Computed values

HLE17 gives Ba<sub>2</sub>CdBi<sub>2</sub> (space group Cmc2<sub>1</sub>) a computed band gap of 0.46 eV.

DFT-HSE06 predicts that RhPt2Sn2 (space group P-3m1) (on the lattice of RhPt2Ga2) has a computed band gap of 0.00 eV.

DFT (LDA) predicts that ScZrIr<sub>2</sub> (space group Fm-3m) has a computed band gap of 0.00 eV.

DFT-HSE06 gives Sn<sub>2</sub>GeSi (space group R3m) ((0001) biaxial strain, ε = -3%) a computed band gap of 0.50 eV.